Calculated properties

| Compound | Space group | Method | Mean atomic volume [Å^3/atom] |
|---|---|---|---|
| Al3LaTe6 | C2/m, #12 | r2SCAN+rVV10 | 35.2 |
| inverse perovskite Ba3SiO | - | r2SCAN+rVV10 | 30.4 |
| MgSbTe | Pm, #6 | r2SCAN+rVV10 | 32.6 |
| Ca3WInAs5 | P63mc | r2SCAN | 28.9 |
| Cu3TeS | Im-3, #204 | r2SCAN | 17.8 |
| Sc2SrSiO6 | P-1, #2 | r2SCAN | 13.2 |
| ordered Hg0.4Zn0.6O | Pc, #7 | r2SCAN+rVV10 | 13.2 |
| TiCaO | P-3m1, #164 | r2SCAN | 15.6 |
| SiTeSe | I212121, #24 | r2SCAN+rVV10 | 29.5 |
| GeIr2O6 | P-421m | r2SCAN | 10.2 |
| HgSb2S | R3m | rev-vdW-DF2 | 30.1 |
| IrBi6O12 | R-3, #148 | r2SCAN | 15.2 |